DFT results

1. InGaSe2 (R3m), sheet, 2 layers: HSE06@PBE computed bandgap energy 1.65 eV
2. 2H Cu3Al martensite, (0 0 1) face, 9.1 Å film: PBE DOS within ~0.2 eV of EF 0.334 states/eV per atom
3. W2Mo3S3Se7 (Cm), sheet, 2 layers: r2SCANh (remark: doubtful) E_vac − E_CBM 3.99 eV
4. TaCuS2 (P63mc), point defect Hf_Ta, 1 in 8: PBE unit-cell parameter a 3.407 Å, unit-cell parameter c 13.24 Å, mean dopant-site bond length (CN = 6) 2.540 Å, volume change per atom 1.083 %
5. SiGe2N4 (P1): PBEsol unit-cell parameter a 5.865 Å, length of lattice vector b 8.088 Å, unit-cell parameter c 8.097 Å
6. ordered MoAs0.5P0.5 (Pmn21), (1 0 0) face, 9.9 Å film: r2SCAN DOS within ~0.2 eV of EF 0.596 states/eV per atom
7. LiSbTi2O6 (R3): WC computed bandgap energy 2.26 eV
8. ordered Ga0.5Al0.5Sb (Cm): PBEsol shortest interatomic distance d_min 2.792 Å
9. AgSe, (110) thin film, about 10 Å thick: PBEsol DOS within ~0.2 eV of EF 0.907 states/eV per atom
10. IrCo3 (P-6m2): PBE V/N 12.1 Å³ per atom
11. H12CrN4Cl2I (C2/m), point defect Br_Cl, 1 in 4: AM05 total spin moment ms of the cell 6 μ_B, largest local magnetic moment (spin contribution) 2.466 μ_B
12. Rb2KVF6 (Fm-3m): PBEsol largest local magnetic moment (spin contribution) 1.799 μ_B